(0001) GaN capped with Al2SiO5, N atom (bonded to 1 Si at 1.89 Å and 3 Ga at 1.95 to 1.98 Å; bonded to the added Si; 1.6 Å into the GaN from the interface at the Ga face (0001) of GaN) at a Ga dangling bond (backed by three N) with Si in place of the Ga (charge 0; 0.7 Å into the GaN from the interface at the Ga face (0001) of GaN) in a stack by r2SCAN ΔSCF on HSE06 geometries (remark: atoms' shifts narrowly missed their lab check; one small model of the interface) → N 1s binding energy shift referenced to the average in the interior of defect-free GaN 0.22 eV
wurtzite gallium nitride [P63mc], substitutional arsenic impurity at the nitrogen site adjacent to a substitutional germanium impurity at the gallium site, charge +1, atom: N with 1 Ge at 1.88 Å and 3 Ga at 1.96 to 2.00 Å, 1.9 Å from the defect by HSE06 ΔSCF on r2SCAN geometries (remark: such values missed their lab check) → binding-energy shift of the N 1s photoemission peak from its position in the defect-free material 0.89 eV
Si3N4 on the polar faces of GaN, N atom (bonded to 3 Si at 1.69 to 2.08 Å; 2.3 Å from the defect's centre; 3.1 Å into the amorphous Si3N4 from the interface at the N face (000-1) of GaN) at interstitial H (charge -1; 1.0 Å into the amorphous Si3N4 from the interface at the N face (000-1) of GaN) in a stack by r2SCAN ΔSCF on HSE06 geometries (remark: atoms' shifts narrowly missed their lab check; one small model of the interface) → change in the same atom's N 1s binding energy on introducing the defect -1.65 eV
nitrided SiO2 on Si(001), N atom (bonded to 3 Si at 1.72 to 1.76 Å; 2.7 Å from the defect's centre; 0.3 Å into the amorphous SiO2 from the interface) at a regular Si-Si bond with added NH (charge 0; 0.8 Å into the Si from the interface) in a stack by HSE06 ΔSCF (remark: atoms' shifts narrowly missed their lab check; one small model of the interface) → change in the same atom's N 1s binding energy on introducing the defect -0.11 eV
O-covered Ir(111) (0.25 ML, fcc sites, 2×2), N atom (in C10H28N5Ta; bonded to H, 2 C and Ta) of reacted Ta(NMe2)5 (split into C10H28N5Ta (on Ir and O) and 2 × H (on Ir)), at a coverage of 0.98/nm² by PBEsol ΔSCF on r2SCAN+rVV10 geometries (remark: not checked against measurements; other products may be lower) → core-level N 1s binding-energy shift (relative to N bonded to 2 C and Ta in gaseous Ta(NMe2)5, a mean over 5 such atoms, after adding the adsorbate-free surface's work function) 2.14 eV
SiO2 on the polar planes of GaN, N atom (bonded to 1 Si at 1.85 Å and 3 Ga at 1.94 to 2.00 Å; bonded to the added Si; 1.4 Å into the GaN from the interface at the Ga face (0001) of GaN) at a Ga dangling bond (backed by three N) with Si in place of the Ga (charge 0; 0.6 Å into the GaN from the interface at the Ga face (0001) of GaN) in a stack by PBEsol ΔSCF on HSE06 geometries (remark: atoms' shifts narrowly missed their lab check; one small model of the interface) → N 1s binding energy shift referenced to the average in the interior of defect-free GaN -0.24 eV, N 1s core-level shift in the initial-state approximation, relative to the average for atoms inside the GaN in the absence of the defect -0.21 eV, screening contribution to the N 1s core-level shift, referenced to the average inside the GaN without the defect -0.03 eV
bare monoclinic-phase ZrO2 (-111) substrate, N atom (bonded to 2 C and Zr, and to Zr of the surface; one of 3 alike) of intact adsorbed ZrCp(NMe2)3, at a coverage of 0.75/nm² by PBEsol ΔSCF on r2SCAN+rVV10 geometries (remark: not checked against measurements) → core-electron binding-energy shift, N 1s, relative to N bonded to 2 C and Zr in ZrCp(NMe2)3 gas, averaged over 3 such sites 0.46 eV
monoclinic HfO2(-111) hydroxylated to 2.3 bridged and 2.3 terminal OH groups/nm², N atom (bonded to O and Co) of intact adsorbed Co(CO)3(NO), at a coverage of 0.76/nm² by PBEsol ΔSCF on r2SCAN+rVV10 geometries (remark: not checked against measurements; a bond of the surface opens) → N 1s binding energy shift relative to N bonded to O and Co in gas-phase Co(CO)3(NO) -2.93 eV
amorphous InGaZnO4 with 6.9 OH per nm², N atom (in C2H7GaNO; bonded to 2 C and Ga, and to Ga of the surface) of the adsorbed product of the step O-Ga(NMe2)2* + H2O → O-Ga(NMe2)(OH)* + HNMe2 (earlier: Ga(NMe2)3 monomer binds at O-H and loses NMe2 as HNMe2), coverage 0.86 per nm² by PBEsol ΔSCF on r2SCAN+rVV10 geometries (remark: not checked against measurements; one small patch, and a learned potential made the glass; the surface is metastable, as it has a lower form; the product may have lower forms) → core-level N 1s binding-energy shift (relative to N bonded to 2 C and Ga in gaseous Ga(NMe2)3) 0.43 eV
unpassivated silicon (100) in the p(2×2) tilted-dimer structure, N atom (in C6H18N3Ti; bonded to 2 C and Ti, and to Si of the surface) of the adsorbed product of the step Ti(NMe2)4 → Ti(NMe2)3* + NMe2*, at a coverage of 0.85/nm² by HSE06 ΔSCF on r2SCAN+rVV10 geometries (remark: not checked against measurements; the product may have lower forms) → N 1s XPS chemical shift vs. N bonded to 2 C and Ti in gas-phase Ti[N(CH3)2]4 1.77 eV
zinc-blende InP [F-43m], Cd on In's site next to N on P's site, charge -1, atom: N with 3 In at 2.20 to 2.21 Å and 1 Cd at 2.30 Å, part of the defect by HSE06 ΔSCF on r2SCAN geometries (remark: such values missed their lab check; one k-point can split like atoms by about 0.3 eV) → N 1s BE shift referenced to the nitrogen-on-phosphorus defect with charge 0 -0.57 eV
amorphous Al2O3 with 7.2 OH per nm², N atom (bonded to 2 C and Zr) of intact adsorbed ZrCp(NMe2)3, coverage 0.45 per nm² by PBEsol ΔSCF on r2SCAN+rVV10 geometries (remark: not checked against measurements; one small patch, and a learned potential made the glass; the surface is metastable, as it has a lower form; at best metastable, as a reacted form is lower; a bond of the surface opens) → core-electron binding-energy shift, N 1s, relative to N bonded to 2 C and Zr in ZrCp(NMe2)3 gas, averaged over 3 such sites 0.67 eV
uncovered (110) face of molybdenum, N atom (bonded to 2 C and Mo, and to Mo of the surface; one of 3 alike) of intact adsorbed Mo(NMe2)4, at a coverage of 0.89/nm² by r2SCAN ΔSCF on r2SCAN+rVV10 geometries (remark: not checked against measurements; partly dissociated, with a bond stretched by over 18%) → core-level N 1s binding-energy shift (relative to N bonded to 2 C and Mo in gaseous Mo(NMe2)4, after adding the adsorbate-free surface's work function) 0.03 eV, initial-state part of the N 1s shift (relative to N bonded to 2 C and Mo in gaseous Mo(NMe2)4, after adding the adsorbate-free surface's work function) 2.16 eV, final-state (screening) part of the N 1s shift (relative to N bonded to 2 C and Mo in gaseous Mo(NMe2)4, after adding the adsorbate-free surface's work function) -2.13 eV
wurtzite aluminum nitride, substitutional boron impurity at the aluminum site adjacent to a substitutional beryllium impurity at the aluminum site, charge -1, atom: N with 1 B at 1.62 Å, 2 Al at 1.91 Å and 1 Be at 1.98 Å, 1.6 Å from the defect by HSE06 ΔSCF on r2SCAN geometries (remark: such values missed their lab check) → binding-energy shift of the N 1s photoemission peak from its position in the defect-free material -0.71 eV
hydroxyl-terminated beta-Ga2O3 (010) surface carrying 5.8 OH/nm² at terminal sites and 5.8 OH/nm² at bridging sites, N atom (in C6H18N3Zr; bonded to 2 C and Zr, and to Ga of the surface) of the adsorbed product of the step O-H* + Zr(NMe2)4 → O-Zr(NMe2)3* + HNMe2, at a coverage of 0.73/nm² by r2SCAN ΔSCF on r2SCAN+rVV10 geometries (remark: not checked against measurements; the product may have lower forms) → N 1s core-level shift relative to N bonded to 2 C and Zr in gas-phase Zr(NMe2)4 -0.20 eV, initial-state term of the N 1s BE shift against N bonded to 2 C and Zr in tetrakis(dimethylamido)zirconium(IV) vapour 0.80 eV, relaxation contribution to the N 1s BE shift relative to N bonded to 2 C and Zr in the free Zr(NMe2)4 molecule -1.00 eV
bixbyite (Ia-3) In2O3 with a hydroxylated (111) face carrying bridging OH at an areal density of 3.4 nm⁻², N atom (in C8H24N4Ta; bonded to 2 C and Ta, and to In of the surface) of the adsorbed product of the step O-H* + Ta(NMe2)5 → O-Ta(NMe2)4* + HNMe2, at a coverage of 0.56/nm² by HSE06 ΔSCF on r2SCAN+rVV10 geometries (remark: not checked against measurements; the product may have lower forms) → core-level N 1s binding-energy shift relative to N bonded to 2 C and Ta in gaseous Ta(NMe2)5, a mean over 5 such atoms -0.60 eV
pristine (001) facet of C54-type TiSi2, N atom (bonded to 2 C and Ta, and to Ti of the surface; one of 2 alike) of intact adsorbed Ta(NtBu)(NEt2)3, at a coverage of 0.64/nm² by RPBE ΔSCF on r2SCAN+rVV10 geometries (remark: not checked against measurements; the thin slab distorts; the surface is metastable, as it has a lower form; partly dissociated, with a bond stretched by over 18%; at best metastable, as a reacted form is lower; a bond of the surface opens) → core-level N 1s binding-energy shift (relative to N bonded to 2 C and Ta in gaseous Ta(NtBu)(NEt2)3, after adding the adsorbate-free surface's work function) -0.94 eV
2×1-reconstructed Ge(100) slab with both atoms of every dimer singly H-terminated, N atom (in C4H12NSi; bonded to 2 C and Si) of the adsorbed product of the step Ge-H* + SiH2(NEt2)2 → Ge-SiH2(NEt2)* + HNEt2, at a coverage of 0.78/nm² by PBEsol ΔSCF on r2SCAN+rVV10 geometries (remark: not checked against measurements; the product may have lower forms) → N 1s XPS binding-energy shift relative to N bonded to 2 C and Si in gaseous bis(diethylamino)silane (BDEAS) -0.74 eV
hexagonal boron nitride, boron-on-nitrogen antisite defect adjacent to a nitrogen-on-boron antisite defect, at the measured lattice, charge 0, atom: N with 2 B at 1.34 to 1.47 Å and 1 N at 1.43 Å, part of the defect by PBEsol ΔSCF on r2SCAN geometries (remark: such values missed their lab check) → binding-energy shift of the N 1s photoemission peak from its position in the defect-free material 1.07 eV
Al0.25Ga0.75N coherently grown on (0001)-oriented GaN, N atom (bonded to 4 Ga at 1.92 to 1.97 Å; 3.2 Å from the defect's centre; 6.1 Å into the GaN from the interface at the N face (000-1) of GaN) at an N vacancy (charge -1; 6.2 Å into the GaN from the interface at the N face (000-1) of GaN) in a stack by HSE06 ΔSCF (remark: atoms' shifts narrowly missed their lab check; one small model of the interface; the alloy is an ordered stand-in) → change in the same atom's N 1s binding energy on introducing the defect -0.62 eV
Si0.5Ge0.5(100)-(2×1), with one H on each dimer atom, N atom (in C6H18N3Sn; bonded to 2 C and Sn; one of 3 alike) of the adsorbed product of the step Si-H* + Sn(NMe2)4 → Si-Sn(NMe2)3* + HNMe2, coverage 0.82 per nm² by PBEsol ΔSCF on r2SCAN+rVV10 geometries (remark: not checked against measurements; one random arrangement of the alloy; the product may have lower forms) → N 1s binding energy shift with respect to N bound to 2 C and one Sn in gas-phase TDMASn -1.36 eV
CoSi2(111) (bare, Si-Co-Si termination), N atom (bonded to 2 C and Si, and to Si of the surface) of intact adsorbed SiH3(NMe2), at a coverage of 0.91/nm² by PBEsol ΔSCF on r2SCAN+rVV10 geometries (remark: not checked against measurements; at best metastable, as a reacted form is lower) → core-level N 1s binding-energy shift (relative to N bonded to 2 C and Si in gaseous SiH3(NMe2), after adding the adsorbate-free surface's work function) 0.71 eV